Simulation summary

I2O5 (P2_1/c, No. 14) / r2SCAN+rVV10 / I-projected mean phonon frequency 191 cm⁻¹ / O-projected mean phonon frequency 397 cm⁻¹
NaSr2PuO6 (P2_1/c, No. 14) / r2SCAN meta-GGA / Na-projected mean phonon frequency 215 cm⁻¹ / Sr-projected mean phonon frequency 130 cm⁻¹ / Pu-projected mean phonon frequency 179 cm⁻¹ / O-projected mean phonon frequency 374 cm⁻¹
monoclinic AgO / r2SCAN meta-GGA / Ag-projected mean phonon frequency 142 cm⁻¹ / O-projected mean phonon frequency 402 cm⁻¹
RbSbBrF3 (P-1, No. 2) / r2SCAN meta-GGA / Rb-projected mean phonon frequency 74 cm⁻¹ / Sb-projected mean phonon frequency 146 cm⁻¹ / Br-projected mean phonon frequency 74 cm⁻¹ / F-projected mean phonon frequency 269 cm⁻¹
BaHf(BO3)2 (R-3c, No. 167) / r2SCAN meta-GGA / Ba-projected mean phonon frequency 89 cm⁻¹ / Hf-projected mean phonon frequency 159 cm⁻¹ / B-projected mean phonon frequency 907 cm⁻¹ / O-projected mean phonon frequency 484 cm⁻¹
Sr2InGaS5 (Cmc2_1, No. 36) / r2SCAN meta-GGA / Sr-projected mean phonon frequency 110 cm⁻¹ / In-projected mean phonon frequency 115 cm⁻¹ / Ga-projected mean phonon frequency 179 cm⁻¹ / S-projected mean phonon frequency 225 cm⁻¹
L12 LaSn3 (Pm-3m, No. 221) / r2SCAN meta-GGA / La-projected mean phonon frequency 90 cm⁻¹ / Sn-projected mean phonon frequency 80 cm⁻¹
Y5Ge3 (P6_3/mcm, No. 193) / r2SCAN meta-GGA / Y-projected mean phonon frequency 131 cm⁻¹ / Ge-projected mean phonon frequency 143 cm⁻¹
half-Heusler ZrCoAs / r2SCAN meta-GGA / Zr-projected mean phonon frequency 195 cm⁻¹ / Co-projected mean phonon frequency 217 cm⁻¹ / As-projected mean phonon frequency 193 cm⁻¹
Gd2O2Te (I4/mmm) / r2SCAN meta-GGA / Gd-projected mean phonon frequency 129 cm⁻¹ / O-projected mean phonon frequency 413 cm⁻¹ / Te-projected mean phonon frequency 84 cm⁻¹
P2S3 (Pmn2_1, No. 31) / r2SCAN+rVV10 / P-projected mean phonon frequency 302 cm⁻¹ / S-projected mean phonon frequency 245 cm⁻¹
Zn3P2S8 (P-4n2) / r2SCAN meta-GGA / Zn-projected mean phonon frequency 141 cm⁻¹ / P-projected mean phonon frequency 407 cm⁻¹ / S-projected mean phonon frequency 261 cm⁻¹
PdP2 (Pa-3, No. 205) / r2SCAN meta-GGA / first moment of the normalized phonon density of states 287 cm⁻¹ / Debye temperature from the mean lattice vibrational frequency 551 K / widest phononic band gap 68 cm⁻¹ / ZPVE 53.4 meV atom⁻¹ / isochoric specific heat capacity (298 K) 0.374 J/g·K
SrMnSi2O6 (C2/c) / r2SCAN+U / Sr-projected mean phonon frequency 138 cm⁻¹ / Mn-projected mean phonon frequency 196 cm⁻¹ / Si-projected mean phonon frequency 579 cm⁻¹ / O-projected mean phonon frequency 491 cm⁻¹
Na5InS4 (P2_1/m, No. 11) / r2SCAN meta-GGA / Na-projected mean phonon frequency 157 cm⁻¹ / In-projected mean phonon frequency 128 cm⁻¹ / S-projected mean phonon frequency 202 cm⁻¹
Sr2CdZnO2S2 (P3m1) / r2SCAN meta-GGA / Sr-projected mean phonon frequency 133 cm⁻¹ / Cd-projected mean phonon frequency 109 cm⁻¹ / Zn-projected mean phonon frequency 148 cm⁻¹ / O-projected mean phonon frequency 375 cm⁻¹ / S-projected mean phonon frequency 225 cm⁻¹
CaCd2As2 (P-3m1) / r2SCAN meta-GGA / Ca-projected mean phonon frequency 148 cm⁻¹ / Cd-projected mean phonon frequency 95 cm⁻¹ / As-projected mean phonon frequency 145 cm⁻¹
CdO (Fm-3m, No. 225) / r2SCAN meta-GGA / Cd-projected mean phonon frequency 131 cm⁻¹ / O-projected mean phonon frequency 326 cm⁻¹
TiNiGe (Pnma, No. 62) / r2SCAN meta-GGA / Ti-projected mean phonon frequency 228 cm⁻¹ / Ni-projected mean phonon frequency 200 cm⁻¹ / Ge-projected mean phonon frequency 211 cm⁻¹
SrZn(OH)4·H2O (P-1) / r2SCAN meta-GGA / Sr-projected mean phonon frequency 131 cm⁻¹ / Zn-projected mean phonon frequency 175 cm⁻¹ / O-projected mean phonon frequency 374 cm⁻¹ / H-projected mean phonon frequency 1647 cm⁻¹
Ba8Te4Se3S (R-3m, No. 166) / r2SCAN+rVV10 / Ba-projected mean phonon frequency 84 cm⁻¹ / Te-projected mean phonon frequency 86 cm⁻¹ / Se-projected mean phonon frequency 106 cm⁻¹ / S-projected mean phonon frequency 154 cm⁻¹
Ca2MnGaS5 (Cmc21) / r2SCAN meta-GGA / Ca-projected mean phonon frequency 164 cm⁻¹ / Mn-projected mean phonon frequency 182 cm⁻¹ / Ga-projected mean phonon frequency 183 cm⁻¹ / S-projected mean phonon frequency 230 cm⁻¹
RhSbS4 (C2/m, No. 12) / r2SCAN+rVV10 / Rh-projected mean phonon frequency 207 cm⁻¹ / Sb-projected mean phonon frequency 155 cm⁻¹ / S-projected mean phonon frequency 272 cm⁻¹
RbCrUO6(OH)·H2O (P2_1/c, No. 14) / r2SCAN meta-GGA / Rb-projected mean phonon frequency 65 cm⁻¹ / Cr-projected mean phonon frequency 447 cm⁻¹ / U-projected mean phonon frequency 138 cm⁻¹ / O-projected mean phonon frequency 402 cm⁻¹ / H-projected mean phonon frequency 1655 cm⁻¹